First-principles data

When orthorhombic AlGa2InSb4 (space group Pmm2) is calculated with GGA-PBEsol, the B_0 is 50 GPa.

When tetragonal NbBaO2S (space group P4/mmm) is calculated with LDA, the B_0 is 147 GPa.